First-principles data

| compound | space group | case | functional | remark | result |
|---|---|---|---|---|---|
| orthorhombic PdNiGe₂ | Pmn2₁ | - | DFT (PBE) | - | D(E) averaged from about 0.2 eV below to about 0.2 eV above EF 0.271 states/eV per atom |
| orthorhombic WMo | Imma | - | DFT (PBEsol) | - | D(E) averaged from about 0.2 eV below to about 0.2 eV above EF 0.524 states/eV per atom; average band velocity magnitude at EF 7.130 10⁵ m/s |
| WGeSi | - | (100) slab, about 8 Å thick, with Pd for the outermost Ge | DFT (PBEsol) | - | D(E) averaged from about 0.2 eV below to about 0.2 eV above EF 0.723 states/eV per atom |
| RhCo | P-6m2 | - | DFT (r2SCAN) | - | D(E) averaged from about 0.2 eV below to about 0.2 eV above EF 0.773 states/eV per atom; average band velocity magnitude at EF 4.702 10⁵ m/s; spin polarization ratio near the Fermi energy -49.13 %; maximum site-projected spin moment 2.083 Bohr magnetons |
| Ag₃In | - | (101̄0) slab, about 8 Å thick, with Sb for the outermost In | DFT (PBEsol) | doubtful | D(E) averaged from about 0.2 eV below to about 0.2 eV above EF 0.444 states/eV per atom |
| NiH | - | (001) film, about 9 Å thick, with V for the outermost Ni | DFT (PBE) | - | D(E) averaged from about 0.2 eV below to about 0.2 eV above EF 0.690 states/eV per atom |
| monoclinic ScVB₂ | P2₁/m | (010) surface, 6.1 Å film | r²SCAN+rVV10 | - | D(E) averaged from about 0.2 eV below to about 0.2 eV above EF 0.635 states/eV per atom |
| α-TiCl3 | R-3 | sheet, 1 layer | PBE+D3(BJ) | - | D(E) averaged from about 0.2 eV below to about 0.2 eV above EF 0.681 states/eV per atom; spin polarization ratio near the Fermi energy 99.99 %; maximum site-projected spin moment 0.740 Bohr magnetons |
| MnP-type rhodium germanide | - | (001) surface, 6.5 Å film | DFT (r2SCAN) | doubtful | D(E) averaged from about 0.2 eV below to about 0.2 eV above EF 0.265 states/eV per atom |
| monoclinic FeCoNi | C2/m | (100) surface, 6.0 Å film | DFT (PBEsol) | - | D(E) averaged from about 0.2 eV below to about 0.2 eV above EF 0.933 states/eV per atom; spin polarization ratio near the Fermi energy -65.57 %; maximum site-projected spin moment 2.695 Bohr magnetons |
| hexagonal PtAu | P6̄m2 | (112̄0) surface, 9.7 Å film | WC | doubtful | D(E) averaged from about 0.2 eV below to about 0.2 eV above EF 0.656 states/eV per atom |
| orthorhombic TaWMo | Fmm2 | (100) surface, 4.8 Å film | DFT (PBEsol) | - | D(E) averaged from about 0.2 eV below to about 0.2 eV above EF 1.389 states/eV per atom |